First-principles data

r2SCAN+rVV10 gives LiUBr6 in C2/c an electron mass within layers of 18 m_e, an electron density of states mass of 22 m_e, an effective density of conduction states at 300 K of 2.5e+21 per cm³, a distance to the next conduction band of its spin of 0.00 eV, a hole density of states mass of 29 m_e and an effective density of valence states at 300 K of 3.9e+21 per cm³. r2SCAN+rVV10 predicts that AlCrSe3 in Cmc21 has an electron mass within layers of 0.84 m_e, an electron density of states mass of 0.90 m_e, an effective density of conduction states at 300 K of 2.1e+19 per cm³, a distance to the next conduction band of its spin of 0.17 eV, a distance to the conduction bottom of the other spin of 1.09 eV and a hole mass of 1.4 m_e. r2SCAN+rVV10 predicts that Pb3S2Cl2 in C2/m has an electron mass within layers of 0.48 m_e, an electron density of states mass of 0.83 m_e, an effective density of conduction states at 300 K of 1.9e+19 per cm³, a distance to the next conduction band of 0.34 eV, a hole mass of 0.58 m_e and a hole mass within layers of 0.47 m_e. r2SCAN+rVV10 predicts that C2H4N3O4PZn in Pca21 has an electron mass within layers of 2.7 m_e, an electron density of states mass of 1.8 m_e, an effective density of conduction states at 300 K of 6.2e+19 per cm³, a distance to the next conduction band of 0.00 eV, a hole mass of 7.4 m_e and a hole mass within layers of 7.2 m_e. r2SCAN+rVV10 gives Tl2AgCuS2 in Ibam an electron mass within layers of 0.18 m_e, an electron density of states mass of 0.61 m_e, an effective density of conduction states at 300 K of 1.2e+19 per cm³, a distance to the next conduction band of 0.68 eV, a hole mass of 0.77 m_e and a hole mass within layers of 0.55 m_e. r2SCAN+rVV10 predicts that LiHSO4 in P21/c has an electron mass within layers of 0.60 m_e, an electron density of states mass of 0.60 m_e, an effective density of conduction states at 300 K of 1.2e+19 per cm³, a distance to the next conduction band of 1.28 eV, a hole mass of 10 m_e and a hole mass within layers of 17 m_e. r2SCAN+rVV10 gives CeHCl5 in C2/c an electron mass within layers of 43 m_e, an electron density of states mass of 45 m_e, an effective density of conduction states at 300 K of 7.5e+21 per cm³, a distance to the next conduction band of 0.00 eV, a hole mass of 5.9 m_e and a hole mass within layers of 4.9 m_e. r2SCAN+rVV10 predicts that ScUBr6 in C2/m has an electron mass within layers of 1.8 m_e, an electron density of states mass of 2.6 m_e, an effective density of conduction states at 300 K of 1e+20 per cm³, a distance to the next conduction band of its spin of 0.03 eV, a hole mass of 35 m_e and a hole mass within layers of 25 m_e. r2SCAN+rVV10 gives Nb(S2)(P2S6) in Cmce an electron mass within layers of 2.8 m_e, an electron density of states mass of 2.7 m_e, an effective density of conduction states at 300 K of 1.1e+20 per cm³, a distance to the next conduction band of 0.02 eV, a hole mass of 19 m_e and a hole mass within layers of 14 m_e. r2SCAN+rVV10 gives TlRhCl6 in C2 an electron mass within layers of 2.5 m_e, an electron density of states mass of 2.3 m_e, an effective density of conduction states at 300 K of 8.6e+19 per cm³, a distance to the next conduction band of 0.27 eV, a hole mass of 2.1 m_e and a hole mass within layers of 2.3 m_e. r2SCAN+U+rVV10 predicts that Mg5MnCl12 in C2/m has an electron mass within layers of 3.6 m_e, an electron density of states mass of 8.0 m_e, an effective density of conduction states at 300 K of 5.7e+20 per cm³, a distance to the next conduction band of its spin of 0.01 eV, a distance to the conduction bottom of the other spin of 0.66 eV and a hole mass of 17 m_e. r2SCAN+rVV10 predicts that SnS in Cmc21 has an electron mass within layers of 0.75 m_e, an electron density of states mass of 0.40 m_e, an effective density of conduction states at 300 K of 6.4e+18 per cm³, a distance to the next conduction band of 1.85 eV, a hole mass of 0.33 m_e and a hole mass within layers of 0.26 m_e. Experiment gives SnS (orthorhombic, Pnma) a hole mass of 0.95 m_e (density-of-states). r2SCAN+rVV10 gives DyPoBr in Pmmn an electron mass within layers of 0.60 m_e, an electron density of states mass of 1.4 m_e, an effective density of conduction states at 300 K of 4e+19 per cm³, a distance to the next conduction band of 0.00 eV, a hole mass of 0.40 m_e and a hole mass within layers of 0.27 m_e. r2SCAN+rVV10 gives anorpiment (As2S3) an electron mass within layers of 1.4 m_e, an electron density of states mass of 2.1 m_e, an effective density of conduction states at 300 K of 7.5e+19 per cm³, a distance to the next conduction band of 0.16 eV, a hole mass of 1.3 m_e and a hole mass within layers of 1.8 m_e. r2SCAN+rVV10 gives C8H5CuN2O2 in P21/c an electron mass within layers of 1.3 m_e, an electron density of states mass of 2.1 m_e, an effective density of conduction states at 300 K of 7.7e+19 per cm³, a distance to the next conduction band of 0.00 eV, a hole mass of 21 m_e and a hole mass within layers of 14 m_e. r2SCAN+rVV10 predicts that VC10N2H8F3 in I222 has an electron mass within layers of 8.3 m_e, an electron density of states mass of 14 m_e, an effective density of conduction states at 300 K of 1.3e+21 per cm³, a distance to the next conduction band of its spin of 0.00 eV, a hole density of states mass of 25 m_e and an effective density of valence states at 300 K of 3.1e+21 per cm³.